Within r2SCAN, Ti(Ca) (20-fold site) in CaNi₂Ga in C2/m (substituted fraction x = 1/9) is found to have a unit-cell parameter a of 8.966 Å, a b of 5.174 Å, a lattice parameter c of 8.373 Å, a ⟨d⟩ from the doped site to its 20 NNs of 3.106 Å and an atomic volume change ΔΩ/Ω0 of -1.603 %. Within r2SCAN, MgZrSe2 in P63/mmc is found to have a unit-cell parameter a of 3.738 Å, a lattice parameter c of 13.40 Å, a density of 5.602 g cm⁻³, a mean nearest-neighbour (NN) spacing of 2.713 Å and a minimum interatomic distance of 2.693 Å. Within r2SCAN, Pd₄Ag₅Sn₃ in P3m1 is found to have a unit-cell parameter a of 3.107 Å and a lattice parameter c of 26.43 Å. A substitutional vanadium impurity at the Cr site in BaCrS₃ in P6₃/mmc (substituted fraction x = 1/6) was studied in PBEsol, where its unit-cell parameter a equals 6.583 Å, its lattice parameter c equals 5.501 Å, its ⟨d⟩ from the doped site to its 6 NNs equals 2.338 Å and its atomic volume change ΔΩ/Ω0 equals 0.412 %. Within r2SCAN, ordered Ge₂.₅Si₄.₅C in Pm is found to have a unit-cell parameter a of 6.438 Å, a b of 3.719 Å and a lattice parameter c of 12.30 Å. Ti2Ag3 in P4/nmm was studied in r2SCAN, where its unit-cell parameter a equals 3.338 Å, its lattice parameter c equals 15.18 Å, its density equals 8.239 g cm⁻³, its mean nearest-neighbour (NN) spacing equals 2.798 Å and its minimum interatomic distance equals 2.793 Å. Within PBEsol, ordered Sn₀.₈Ge₀.₂Te in R3̄m is found to have a unit-cell parameter a of 4.387 Å, a lattice parameter c of 53.92 Å, a density of 6.572 g cm⁻³, a mean nearest-neighbour (NN) spacing of 3.092 Å and a minimum interatomic distance of 2.995 Å. Within r2SCAN, CsNaMg2Sb2 in P4mm is found to have a unit-cell parameter a of 4.745 Å and a lattice parameter c of 9.247 Å.